First-principles data

When a Li$_\text{Ge}$ center in orthorhombic copper germanate (substitution level 1/6) is calculated with r2SCAN+rVV10 (remark: not the ground state; doubtful: two programs disagree under rVV10), the net μ$_{spin}$ per cell is 5.011 μ_B and the largest local spin magnetic moment μ$_{spin}$ is 0.755 μ_B. When a neutral Mg vacancy in CsRbMgSn [Amm2] (32-atom cell) is calculated with TM (remark: doubtful: the moment doesn't fit the electron count, so bands are partly filled on this k-mesh), the net μ$_{spin}$ per cell is 1 μ_B and the largest local spin magnetic moment μ$_{spin}$ is 0.153 μ_B. When a neutral I vacancy (2-fold site) in RbMnI3 [P-1] (30-atom cell) is calculated with r²SCAN, the net μ$_{spin}$ per cell is 1 μ_B and the largest local spin magnetic moment μ$_{spin}$ is 4.405 μ_B. We ran r2SCAN+D3(BJ) on Hf substituting for Y in fergusonite YNbO4 [C2/c] (1 in 8) and found that its net μ$_{spin}$ per cell is 1 μ_B and its largest local spin magnetic moment μ$_{spin}$ is 0.211 μ_B. We ran r²SCAN on Sb substituting for Hf in HfV2O7 [Pa-3] (1 in 4) and found that its net μ$_{spin}$ per cell is 0.926 μ_B and its largest local spin magnetic moment μ$_{spin}$ is 0.105 μ_B. We ran rVV10 on an As$_\text{Se}$ center (site 4 of 4) in trigonal ZrSSe [P3m1, trigonal] (25% As-doped) (remark: doubtful) and found that its net μ$_{spin}$ per cell is 0.093 μ_B and its largest local spin magnetic moment μ$_{spin}$ is 0.051 μ_B. We ran GGA-PBEsol on a F$_\text{O}$ center (site 7 of 8) in monoclinic HfTiGe$_2$O$_8$ [Pm, monoclinic] (substitution level 1/32) (remark: doubtful: the moment doesn't fit the electron count, so bands are partly filled on this k-mesh) and found that its net μ$_{spin}$ per cell is 0.561 μ_B and its largest local spin magnetic moment μ$_{spin}$ is 0.095 μ_B. When a Sn$_\text{Bi}$ center in double perovskite Bi$_2$MnNiO$_6$ [P2$_1$/c, monoclinic] (substitution level 1/8) is calculated with BEEF-vdW (remark: doubtful: the moment doesn't fit the electron count, so bands are partly filled on this k-mesh), the net μ$_{spin}$ per cell is 20.62 μ_B and the largest local spin magnetic moment μ$_{spin}$ is 3.497 μ_B.